Calculated properties

delta-SnAu, Mg replacing Sn (Mg_Sn), substituted fraction x = 1/16 / DFT (r2SCAN) (remark: doubtful) / substitution energy E_sub -0.79 eV
AlGa2PAs2 [C2, #5], Pb replacing Al (Pb_Al), substituted fraction x = 1/6 / SCAN (remark: doubtful: it includes the strain energy of another functional's geometry) / substitution energy E_sub 2.49 eV
InNi5Te [P4/mmm, #123], Se replacing Te (Se_Te), substituted fraction x = 1/4 / DFT-PBEsol / substitution energy E_sub -0.09 eV
InCd2AgS4 [Cm, #8], Br replacing S (Br_S) (next to 1 Ag, 1 Cd and 2 In), substituted fraction x = 1/16 / hybrid DFT (HSE06) / substitution energy E_sub 1.04 eV
Y4Ir2Pd [R-3m], Zr substituting for Y (7-fold site), 1 in 16 / PET-OMat-S (machine-learned potential) / substitution energy E_sub 0.28 eV
Sn3ZrS6Se2 [P3m1, #156], As replacing Se (As_Se) (next to 3 Zr), substituted fraction x = 1/6 / rVV10 / substitution energy E_sub 2.09 eV
wurtzite InN, Na replacing In (Na_In), substituted fraction x = 1/24 / DFT-PBEsol / substitution energy E_sub 3.41 eV
ordered Sc0.25In0.25Al0.5N [C2/m, #12], Pb replacing Al (Pb_Al), substituted fraction x = 1/8 / DFT (r2SCAN) / substitution energy E_sub 7.20 eV